DFT results

Q: What does LDA give for intermetallic Ni2Pd2Cu in #63?
A: The average DOS within approximately ±0.4 eV of the Fermi level is 1.356 states/eV per atom, the spin polarisation in the vicinity of the Fermi level is -47.13 % and the maximum spin magnetic moment on a single atom is 0.723 μB.

Task: estimate the r²SCAN result for intermetallic BaPd2Ga in #166.
Answer: enthalpy of formation -0.72 eV per atom

Q: What does LDA give for In7Ag in P-6m2?
A: The volume is 23.4 Å³ per atom.

Q: What does PBEsol give for BaPtAl2 in R3m?
A: The average DOS within approximately ±0.4 eV of the Fermi level is 0.679 states/eV per atom.